DFT results

Calculations on the reaction CH3NCH2* → CH3NCH* + H* on Pt(111) with harmonic transition-state theory on RPBE//rev-vdW-DF2 yield a base-10 logarithm of the forward reaction rate constant in s⁻¹ at 200 °C of 9.4, a base-10 logarithm of the forward reaction rate constant in s⁻¹ at 300 °C of 10.2, a base-10 logarithm of the forward reaction rate constant in s⁻¹ at 400 °C of 10.8, a log10 of the reverse rate constant in s⁻¹ at 300 °C, per site at unit coverages of 4.5 and a log10 of the reaction probability per incident gas molecule at 300 °C of -4.8.
Calculations on the reaction AlH3(N(CH3)3)* → AlH2(N(CH3)3)* + H* on Rh(111) precovered with 11.9 Al per nm² (1.01 nm² cell) with harmonic transition-state theory on rev-vdW-DF2 (remark: this method missed its lab check on clean surfaces' barriers; the barrier may be too high, as the path starts above the reactants' lowest state; the surface itself rearranges; the layer rearranges into a higher form than its reference, and a lower one may exist; the search may have missed a lower arrangement of the layer; may be too fast, as any rise to the separated fragments isn't counted) yield a base-10 logarithm of the forward reaction rate constant in s⁻¹ at 200 °C of 6.6, a base-10 logarithm of the forward reaction rate constant in s⁻¹ at 300 °C of 7.7, a base-10 logarithm of the forward reaction rate constant in s⁻¹ at 400 °C of 8.5 and a log10 of the reaction probability per incident gas molecule at 300 °C of 0.0.
Calculations on CCHCC(ads) → CHCC(ads) + C(ads) on the mixed Al/Cu-terminated θ-CuAl2(101) surface with harmonic transition-state theory on RPBE//rev-vdW-DF2 (remark: the surface itself rearranges) yield a base-10 logarithm of the forward reaction rate constant in s⁻¹ at 200 °C of 3.3, a base-10 logarithm of the forward reaction rate constant in s⁻¹ at 300 °C of 5.1, a base-10 logarithm of the forward reaction rate constant in s⁻¹ at 400 °C of 6.4 and a log10 of the reverse rate constant in s⁻¹ at 300 °C, per site at unit coverages of 3.1.
Calculations on the reaction Ru(tmm)(CO)3* + O* → Ru(CO)3* + CH2C(CH2)CH2O* on Ru(10-11) (tmm: trimethylenemethane) with harmonic transition-state theory on optB88-vdW//rev-vdW-DF2 (remark: the same calculation in rev-vdW-DF2 missed its lab check on barriers; only an estimate, as no saddle converged) yield a log₁₀(k1/s⁻¹), forward step, per site with θ = 1 for each adsorbed reactant, T = 200 °C of -4.2, a log₁₀(k1/s⁻¹), forward step, per site with θ = 1 for each adsorbed reactant, T = 300 °C of -1.2 and a log₁₀(k1/s⁻¹), forward step, per site with θ = 1 for each adsorbed reactant, T = 400 °C of 0.9.
With harmonic transition-state theory on r2SCAN+rVV10//rev-vdW-DF2, we obtain for the reaction SiH3N(CH3)2* → N(CH3)2* + SiH3* on Si-terminated C54-TiSi2(111) precovered with 3.7 N(CH3)2 per nm² (1.36 nm² cell) (remark: the same calculation in rev-vdW-DF2 missed its lab check on clean surfaces' barriers; an adsorbed state may be short-lived; it may split as it lands; the layer rearranges into a higher form than its reference, and a lower one may exist; the barrier may be far too high, as the top wasn't joined to the reactant; no saddle, as the path falls straight to the products; may be too fast, as any rise to the separated fragments isn't counted) a base-10 logarithm of the forward reaction rate constant in s⁻¹ at 200 °C of -2.3, a base-10 logarithm of the forward reaction rate constant in s⁻¹ at 300 °C of -0.2 and a base-10 logarithm of the forward reaction rate constant in s⁻¹ at 400 °C of 1.2.
With harmonic transition-state theory on optB88-vdW//rev-vdW-DF2, we obtain for the reaction SiH3CH3* → SiH2CH3* + H* on Si-terminated CoSi2(111) precovered with 4.0 (Cp) per nm² (1.49 nm² cell) (remark: the same calculation in rev-vdW-DF2 missed its lab check on clean surfaces' barriers; the layer has a lower arrangement that the search missed; the barrier may be too high, as the path starts above the reactants' lowest state; the saddle is mainly another motion than the bond's breaking) a base-10 logarithm of the forward reaction rate constant in s⁻¹ at 200 °C of -2.9, a base-10 logarithm of the forward reaction rate constant in s⁻¹ at 300 °C of -0.4, a base-10 logarithm of the forward reaction rate constant in s⁻¹ at 400 °C of 1.3 and a log10(reaction probability per collision from the gas) at 300 °C, site blocking by the layer ignored of -11.9.
Calculations on the transfer of one hydrogen atom from CH3CH2OH* to the surface, leaving CH3CH2O*, on Mo(110) initially covered with 2.3 Cp rings/nm² (1.75 nm² cell) with harmonic transition-state theory on r2SCAN+rVV10//rev-vdW-DF2 (remark: the same calculation in rev-vdW-DF2 missed its lab check on clean surfaces' barriers) yield a base-10 logarithm of the forward reaction rate constant in s⁻¹ at 200 °C of 11.4, a base-10 logarithm of the forward reaction rate constant in s⁻¹ at 300 °C of 11.7, a base-10 logarithm of the forward reaction rate constant in s⁻¹ at 400 °C of 11.9 and a log10 of the reverse rate constant in s⁻¹ at 300 °C, per site at unit coverages of -3.9.
Calculations on the reaction Hf(HN(CH3)2)(N(CH3)2)2N* → Hf(N(CH3)2)2N* + HN(CH3)2* on Hf/N-terminated HfN(100) with harmonic transition-state theory on r2SCAN+rVV10//rev-vdW-DF2 (remark: the same calculation in rev-vdW-DF2 missed its lab check on barriers; no saddle, and the path may rise further) yield a base-10 logarithm of the forward reaction rate constant in s⁻¹ at 200 °C of 2.8, a base-10 logarithm of the forward reaction rate constant in s⁻¹ at 300 °C of 4.9, a base-10 logarithm of the forward reaction rate constant in s⁻¹ at 400 °C of 6.3 and a log10 of the reverse rate constant in s⁻¹ at 300 °C, per site at unit coverages of 5.7.
Calculations on Si3H8* dissociation to SiH3SiHSiH3* and H* on the Ni/Si-terminated NiSi(111) surface at a preadsorbed CH2CHCH2 coverage of 1.7 nm⁻² (1.16 nm² cell) with harmonic transition-state theory on r2SCAN+rVV10//rev-vdW-DF2 (remark: the same calculation in rev-vdW-DF2 missed its lab check on clean surfaces' barriers; getting through the layer probably has a higher barrier) yield a base-10 logarithm of the forward reaction rate constant in s⁻¹ at 200 °C of 12.9, a base-10 logarithm of the forward reaction rate constant in s⁻¹ at 300 °C of 12.7, a base-10 logarithm of the forward reaction rate constant in s⁻¹ at 400 °C of 12.5, a log10 of the reverse rate constant in s⁻¹ at 300 °C, per site at unit coverages of 0.4 and a log10(reaction probability per collision from the gas) at 300 °C, site blocking by the layer ignored of 0.0.
Calculations on CH2CCH(CH2)O* dissociation to CH2CH(O)CCH* + H* at the (100) surface of iridium with harmonic transition-state theory on RPBE//rev-vdW-DF2 yield a base-10 logarithm of the forward reaction rate constant in s⁻¹ at 200 °C of 9.1, a base-10 logarithm of the forward reaction rate constant in s⁻¹ at 300 °C of 9.8, a base-10 logarithm of the forward reaction rate constant in s⁻¹ at 400 °C of 10.3 and a log10 of the reverse rate constant in s⁻¹ at 300 °C, per site at unit coverages of 7.3.
With harmonic transition-state theory on RPBE//rev-vdW-DF2, we obtain for the reaction AlH2(CH2CHCH2)* → AlH2* + CH2CHCH2* on Al-terminated NiAl(100) (remark: the saddle has no imaginary mode on a rigid slab; the barrier may be too low, as DFT didn't follow the whole path) a base-10 logarithm of the forward reaction rate constant in s⁻¹ at 200 °C of 10.3, a base-10 logarithm of the forward reaction rate constant in s⁻¹ at 300 °C of 10.7, a base-10 logarithm of the forward reaction rate constant in s⁻¹ at 400 °C of 11.1, a log10 of the reverse rate constant in s⁻¹ at 300 °C, per site at unit coverages of 5.1 and a log10 of the reaction probability per incident gas molecule at 300 °C of 0.0.
With harmonic transition-state theory on optB88-vdW//rev-vdW-DF2, we obtain for *COOH → *CO2 + *H on the Si/Ti-terminated Ti5Si3(0001) facet (remark: the same calculation in rev-vdW-DF2 missed its lab check on barriers; the program warned about an electronic state) a base-10 logarithm of the forward reaction rate constant in s⁻¹ at 200 °C of 6.3, a base-10 logarithm of the forward reaction rate constant in s⁻¹ at 300 °C of 7.5, a base-10 logarithm of the forward reaction rate constant in s⁻¹ at 400 °C of 8.3 and a log10 of the reverse rate constant in s⁻¹ at 300 °C, per site at unit coverages of -7.6.
With harmonic transition-state theory on RPBE//rev-vdW-DF2, we obtain for the reaction Si2H6* → SiH3SiH2* + H* on Ru/Si-terminated CsCl-type RuSi(110) with 3.1 PF3 per nm² preadsorbed (0.97 nm² cell) (remark: an adsorbate has partly split; it may split as it lands) a base-10 logarithm of the forward reaction rate constant in s⁻¹ at 200 °C of 6.3, a base-10 logarithm of the forward reaction rate constant in s⁻¹ at 300 °C of 7.5 and a base-10 logarithm of the forward reaction rate constant in s⁻¹ at 400 °C of 8.3.
Calculations on the reaction AlCpI* → Al(Cp)* + I* on Al/Co-terminated CoAl(110) with harmonic transition-state theory on r2SCAN+rVV10//rev-vdW-DF2 (remark: the same calculation in rev-vdW-DF2 missed its lab check on barriers; an adsorbate's ring lies on the surface, and has nearly left its metal; close to its periodic image, so may depend on the cell's size; an earlier saddle may be higher; the slab's lower magnetic state isn't used) yield a base-10 logarithm of the forward reaction rate constant in s⁻¹ at 200 °C of 7.7, a base-10 logarithm of the forward reaction rate constant in s⁻¹ at 300 °C of 8.4 and a base-10 logarithm of the forward reaction rate constant in s⁻¹ at 400 °C of 9.0.
With harmonic transition-state theory on rev-vdW-DF2, we obtain for the reaction Rh(Cp)* → Rh(cyclo[CCHCHCHCH])* + H* on Al/Rh-terminated RhAl(110) precovered with 2.0 Al(CH3) per nm² (1.01 nm² cell) (remark: this method missed its lab check on clean surfaces' barriers) a base-10 logarithm of the forward reaction rate constant in s⁻¹ at 200 °C of 2.4, a base-10 logarithm of the forward reaction rate constant in s⁻¹ at 300 °C of 4.3 and a base-10 logarithm of the forward reaction rate constant in s⁻¹ at 400 °C of 5.5.
With harmonic transition-state theory on RPBE//rev-vdW-DF2, we obtain for the decomposition of surface-bound SiH2SiH2SiH2 to surface-bound SiH2SiH2 and SiH2 on silicon-terminated Mo5Si3(110) (remark: the saddle has no imaginary mode on a rigid slab) a base-10 logarithm of the forward reaction rate constant in s⁻¹ at 200 °C of 3.2, a base-10 logarithm of the forward reaction rate constant in s⁻¹ at 300 °C of 4.9, a base-10 logarithm of the forward reaction rate constant in s⁻¹ at 400 °C of 6.0 and a log10 of the reverse rate constant in s⁻¹ at 300 °C, per site at unit coverages of 6.1.